Computed values

With r2SCAN, we obtain for trigonal ordered Cs0.5K0.5S0.5Se0.5 (space group P3m1, no. 156) a Voigt–Reuss–Hill shear modulus of 7.98 GPa, a Young's modulus (Voigt–Reuss–Hill average) of 20.55 GPa, an elastic constant C11 of 28.91 GPa, an elastic constant C12 of 16.23 GPa, an elastic constant C13 of 9.19 GPa and an elastic constant C33 of 21.80 GPa.

Calculations on Zr3RuLi2 (space group P4/mmm) with PET-OMAD-S (machine-learned potential) yield a Voigt–Reuss–Hill shear modulus of 29.39 GPa, a Young's modulus (Voigt–Reuss–Hill average) of 78.49 GPa, an elastic constant C11 of 121.7 GPa, an elastic constant C12 of 72.72 GPa, an elastic constant C13 of 67.90 GPa and an elastic constant C33 of 80.28 GPa.